| Formula | Symmetry | Case | Theory | Electron affinity (EA) [eV] |
|---|---|---|---|---|
| BaLaAgS3(010) | P2_1/m, monoclinic | 8.5 Å film | r²SCAN | 2.50 |
| LaBS3(100) | P2_1/m, monoclinic | 5.0 Å film | PBEsol | 3.76 |
| LaInO3(010) | P2_1/m, monoclinic | 8.2 Å film | r²SCAN | 2.40 |
| ordered In0.4Ga0.2Al0.4Sb(100) | I-4m2, tetragonal | 6.7 Å film | HSE06 | 4.46 |